Calculated properties

HfC12 (Fm-3m) | HSE06 (remark: doubtful: it includes the strain energy of another functional's geometry) | formation energy 2.4 eV per atom